a-InGaZnO₄ cooled at a rate of 270 × 10¹² K/s, Zn atom (bonded to 4 O; 3.66 Å from the defect) at interstitial H (charge +1; as a hydroxyl; nearest metals Ga at 2.3 Å, Ga at 2.5 Å, In at 3.2 Å, Ga at 3.4 Å and In at 3.5 Å)
functional: HSE06 on r2SCAN geometries
remark: such values missed their lab check; a learned potential made the glass; includes a lasting rearrangement of the glass
quadrupole coupling C_Q of ⁶⁷Zn: 19.2 MHz

amorphous In-Ga-Zn oxide (In:Ga:Zn = 5:1:6), Zn atom (bonded to 4 O; 3.93 Å from the defect) at an O vacancy (charge 0; the missing O was bonded to 1 In, 1 Ga and 2 Zn; nearest metals Ga at 1.5 Å, In at 2.0 Å, Zn at 2.1 Å, Zn at 2.8 Å and Zn at 2.9 Å)
functional: r2SCAN
remark: such values missed their lab check; a learned potential made the glass
quadrupole coupling C_Q of ⁶⁷Zn: 22.3 MHz
field-gradient asymmetry η: 0.03